DFT results

Σ49 (9-14)[11-2] symmetric tilt grain boundary in bcc W by r2SCAN (remark: not checked against measurements) → work of separation 5.04 J/m2
bare Mo(110), ordered monolayer of the carboxylic acid C12H24O3 (R-COOH → RCOO* + ½ H2, R = 11-hydroxyundecyl), 3.58 molecules per nm², 1 per cell by optB88-vdW on rev-vdW-DF2 geometries (remark: not checked against measurements; a carboxylate has bent over, and binds through its carbon too) → monolayer formation energy per molecule from the uncoated substrate and the vapor (negative values favorable) -3.73 eV
perovskite SrTiO$_3$:Ca (2 Ca_Sr per 8 f.u.), one quasi-random cell, stress-free, space group Pmm2, pseudocubic axes a ≤ b ≤ c, single domain at 0 K and fixed strain by r2SCAN+rVV10 with PBEsol's Born charges and ε∞ (remark: this method missed its lab check; the perovskite cell's tilts and polarity may come from its cation order; the cell is polar, so this may be a frozen ferroelectric's response; omits the quantum motion that keeps real SrTiO3 non-polar) → dielectric constant along a between fields of ±1 MV/cm 216, electric-field-induced polarisation in the a direction at 1 MV/cm 19.06 μC/cm², stored energy density at 1 MV/cm along a 6.48 J/cm³
gaseous SiOF2, name: difluorooxosilicon by ωB97M-V//ωB97X-D3(BJ) (remark: not checked against measurements) → vertical electron affinity (VEA) 0.47 eV, adiabatic EA 1.49 eV, anion vertical electron detachment energy (VEDE) 2.73 eV
single Mg atom on a pristine 2D GaSe sheet, one monolayer thick and freestanding by rev-vdW-DF2 on r2SCAN+rVV10 geometries (remark: not checked against measurements; a trap on the path costs more to leave) → ΔE‡ for passage through the sheet, relative to the landing site 1.71 eV
amorphous Si3N4 with 4.3 NH2 and 4.3 NH per nm², etch step (*N)3Si(NH2) + HF(g) → (*N)3SiF + NH3(g) (HF replacing NH2), at the Si that starts bonded to N at 1.73, N at 1.73, N at 1.79 and N at 1.79 Å, whose 1.73 Å bond breaks, 1.16 nm² cell by rev-vdW-DF2//r2SCAN+rVV10 (remark: not checked against measurements; one patch of a glass that a learned potential made; one site of one small amorphous model; the surface is metastable, as it has a lower form) → initial-state adsorption energy E$_{ad}$ (negative for binding) -0.97 eV
F_O defect in a-In-Ga-Zn-O with a cation ratio of In:Ga:Zn = 1:1:2, at an O site originally bonded to Zn at 1.88 Å, Zn at 1.88 Å, In at 2.08 Å, Fermi level at the conduction band minimum, against ½F2 and ½O2 by HSE06 (remark: a learned potential made the glass; not checked against measurements; one site in one model; may include the glass's own relaxation; includes a lasting rearrangement of the glass) → energy required to form the defect in charge state -1 0.43 eV
IGZO [No. 160], point defect Ag$_\text{In}$ by r2SCAN with HSE06 band edges → zero-phonon line energy E$_{ZPL}$ for capture of an electron by the defect with charge +1 1.95 eV, relaxation energy for electron capture in charge state +1 0.82 eV, average vibrational quantum for electron capture by a centre of charge +1 59 meV, lower limit on the Huang–Rhys factor for electron capture by a center of charge +1 13.9, classical ΔE$_b$ for nonradiative electron capture at charge +1 0.39 eV, spectral width of the emission at T = 300 K (e⁻ capture, initial q = +1) 0.58 eV
interfacial diffusion of C along the Ti-terminated Rh(111)–TiN(111) coincidence boundary, matched at 16:13 surface cells, rotated by 13.9°, TiN strained by -0.4% and -0.4% by r2SCAN (remark: this method missed its lab check; an idealized interface; metastable, as the host can rebuild around the defect) → activation energy for diffusion along [$\bar{1}$01] (including any defect formation energy) 2.15 eV, activation energy for diffusion along [1$\bar{2}$1] (including any defect formation energy) 2.15 eV, minimum activation energy over directions, referenced to bulk diffusion 0.54 eV, lowest grain-boundary diffusion activation energy relative to bulk, including the segregation energy -0.25 eV
a shorted capacitor of polar (Pca21) Hf0.5Zr0.5O2 (001) between W(110) electrodes, 8 cation planes thick, ordered alloy, bcc W strained to fit the film, abrupt single-domain model, polarization counted from cubic fluorite, with Al in place of all the outermost cations and 1/2 O removed for each outermost cation at its top interface, at the bottom electrode by LDA on r2SCAN+rVV10 geometries (remark: the same calculation in r2SCAN+rVV10 missed its lab check; includes any change in the interface's bonding) → electron barrier change ΔΦ$_n$ upon polarization switching (away from the electrode minus toward it) -0.33 eV
elemental silicon, C$_\text{Si}$–N$_\text{i}$ complex, in its lowest form at each charge by HSE06 → ε(+1/0) − E$_{VBM}$ at ΔV/V = -1.5% (hydrostatic) 0.404 eV, ε(+1/0) − E$_{VBM}$ at ΔV/V = +1.5% (hydrostatic) 0.443 eV, thermodynamic transition level +1/0 above the valence band edge for -2% biaxial strain on (001), in the most stable defect orientation 0.292 eV, thermodynamic transition level +1/0 above the valence band edge for +2% biaxial strain on (001), in the most stable defect orientation 0.288 eV, (+1/0) charge transition level above the VBM at -1% strain under uniaxial stress along [110], most favorable defect orientation 0.345 eV, (+1/0) charge transition level above the VBM at +1% strain under uniaxial stress along [110], most favorable defect orientation 0.389 eV
reaction Ru(C6H6)(chd)* → Ru(cyclo[CCHCHCHCHCH])(chd)* + H* on Ru(0001) precovered with 7.5 H per nm², 1.59 nm² cell, chd: 1,3-cyclohexadiene by RPBE//rev-vdW-DF2 (remark: any barrier to entering the layer is left out) → TS energy vs. gas-phase reactant 0.98 eV